First-principles data

NaCl-type zinc monoselenide, conduction-band electrons; HSE06 + SOC; S at carrier concentration 1e+18 cm⁻³ and T = 300 K: 46 μV/K; S at carrier concentration 1e+19 cm⁻³ and T = 300 K: 44 μV/K; S at carrier concentration 1e+20 cm⁻³ and T = 300 K: 22 μV/K
Y₃AlO₆ (space group R-3, no. 148), conduction-band electrons; r²SCAN + SOC; S at carrier concentration 1e+18 cm⁻³ and T = 300 K: -688 μV/K; S at carrier concentration 1e+19 cm⁻³ and T = 300 K: -490 μV/K; S at carrier concentration 1e+20 cm⁻³ and T = 300 K: -296 μV/K; S at carrier concentration 1e+21 cm⁻³ and T = 300 K: -125 μV/K
calcium pentahydridoaluminate (space group P2₁/c, no. 14), free holes; r²SCAN + SOC; S at carrier concentration 1e+18 cm⁻³ and T = 300 K: 480 μV/K; S at carrier concentration 1e+19 cm⁻³ and T = 300 K: 285 μV/K; S at carrier concentration 1e+20 cm⁻³ and T = 300 K: 114 μV/K; S at carrier concentration 1e+21 cm⁻³ and T = 300 K: 54 μV/K
yttrium sulphate (space group R-3c, no. 167), free holes; HSE06 + SOC (remark: The holes are so heavy that they may hop rather than move in bands, which the calculation assumes); S at carrier concentration 1e+18 cm⁻³ and T = 300 K: 748 μV/K; S at carrier concentration 1e+19 cm⁻³ and T = 300 K: 550 μV/K; S at carrier concentration 1e+20 cm⁻³ and T = 300 K: 353 μV/K; S at carrier concentration 1e+21 cm⁻³ and T = 300 K: 164 μV/K
Sr₃InP₃ (space group Pnma, no. 62), free holes; HSE06 + SOC; S at carrier concentration 1e+18 cm⁻³ and T = 300 K: 454 μV/K; S at carrier concentration 1e+19 cm⁻³ and T = 300 K: 264 μV/K; S at carrier concentration 1e+20 cm⁻³ and T = 300 K: 115 μV/K; S at carrier concentration 1e+21 cm⁻³ and T = 300 K: 37 μV/K
Cu₂AuAsSe₄ (space group I-42m, no. 121), free holes; r²SCAN + SOC (remark: The undoped crystal's own electrons and holes change the coefficient by 10 μV/K or more up to 10²¹ per cm³ at 300 K, up to 10²¹ at 600 K and up to 10²¹ at 900 K, and the second set's often at heavier doping and lower temperature too. Those values hang on the overlap, and on giving electrons and holes the same relaxation time. r2SCAN can close a real gap); S at carrier concentration 1e+18 cm⁻³ and T = 300 K: 24 μV/K; S at carrier concentration 1e+19 cm⁻³ and T = 300 K: 24 μV/K; S at carrier concentration 1e+20 cm⁻³ and T = 300 K: 27 μV/K; S at carrier concentration 1e+21 cm⁻³ and T = 300 K: 32 μV/K
lithium hexafluorophosphate (space group R-3, no. 148), free holes; HSE06 + SOC (remark: The holes are so heavy that they may hop rather than move in bands, which the calculation assumes); S at carrier concentration 1e+18 cm⁻³ and T = 300 K: 911 μV/K; S at carrier concentration 1e+19 cm⁻³ and T = 300 K: 713 μV/K; S at carrier concentration 1e+20 cm⁻³ and T = 300 K: 514 μV/K; S at carrier concentration 1e+21 cm⁻³ and T = 300 K: 315 μV/K
Rb₄CaBr₆ (space group R-3c, no. 167), conduction-band electrons; HSE06 + SOC; S at carrier concentration 1e+18 cm⁻³ and T = 300 K: -363 μV/K; S at carrier concentration 1e+19 cm⁻³ and T = 300 K: -176 μV/K; S at carrier concentration 1e+20 cm⁻³ and T = 300 K: -51 μV/K